Computed values

Crystal & Space group & Case & Method & Remark & Electron affinity [eV] \\
\hline
NaRhS2 & P-3m1 & (11-20) surface, 7.2 Å film & DFT (PBEsol) & - & 4.3 \\
(010) monoclinic Rb$_{2}$In$_{2}$As$_{2}$O surface & C2/m & 10.7 Å thick film & HSE06 hybrid DFT & - & 2.9 \\
MgHg2S3 & Cmc21 & (100) surface, 18.4 Å film & DFT (PBEsol) & - & 4.8 \\
(110) tetragonal Pb$_{5}$S$_{3}$Se$_{2}$ surface & I4/mmm & 6.0 Å thick film & r2SCAN meta-GGA & - & 2.7 \\
(100) tetragonal Ca$_{4}$BiTe$_{2}$Br surface & I4/mmm & 9.4 Å thick film & HSE06 hybrid DFT & - & 2.3 \\
Ga4NP2As & Cm & (010) surface, 9.3 Å film & DFT-LDA & - & 4.6 \\
Hf2SSe3 & Pmn21 & sheet, 2 layers & mTASK & doubtful & 4.5 \\
(010) monoclinic MgSiPAs surface & Cc & 4.1 Å thick film & HSE06 hybrid DFT & - & 4.0 \\
(001) monoclinic Cs$_{2}$MoO$_{2}$S$_{2}$ surface & C2/c & 8.7 Å thick film & SG4 & - & 2.7 \\
(11$\bar{2}$0) hexagonal LiSrP surface & P6$_{3}$/mmc & 10.9 Å thick film & DFT (PBEsol) & - & 2.5 \\
(100) tetragonal In$_{3}$GaP$_{4}$ surface & I$\bar{4}$2m & 8.7 Å thick film & DFT-LDA & - & 4.5 \\
orthorhombic GaSF & Pnnm & freestanding sheet, 1-layer-thick film & PBEsol+D3 & - & 4.8 \\
InGeS3 & P-31m & sheet, 2 layers & MS0 & - & 4.4 \\
HgZnSe$_{2}$ & - & film with its surfaces parallel to the (100) planes, thickness ≈ 11 Å, indexed as {10-10} in the underlying hexagonal cell & HSE06 hybrid DFT & - & 4.3 \\
monoclinic CoTeI & C2/m & freestanding sheet, 2-layer stack & HSE06 hybrid DFT & - & 4.0 \\
(100) orthorhombic BaCaZnP$_{2}$ surface & Cmc2$_{1}$ & 4.2 Å thick film & HSE12s+SOC & - & 1.4 \\
(101) tetragonal AuGaSe$_{2}$ surface & P4$_{2}$/m & 8.8 Å thick film & HSEsol & - & 3.5 \\
(110) tetragonal Pb$_{2}$SSe surface & P4/nmm & 12.3 Å thick film & DFT (PBEsol) & - & 3.4 \\
W2Mo3Se10 & - & sheet & TASK & - & 3.6 \\
Sn3TeSeS4 & - & sheet & r2SCAN meta-GGA & doubtful & 5.0 \\
(010) monoclinic Ba$_{2}$GeNAs surface & P2$_{1}$/m & 6.3 Å thick film & r2SCAN meta-GGA & - & 2.5 \\
SrAgP & P63/mmc & (11-20) surface, 6.5 Å film & HISS & - & 3.5 \\
LiCaAs & - & film with its surfaces parallel to the (001) planes, t ≈ 8 Å, outermost Ca atoms replaced with Ba & HSE06 hybrid DFT & - & 1.1 \\
Cd6SSe4Te & C2 & (100) surface, 12.9 Å film & DFT-LDA & - & 4.7 \\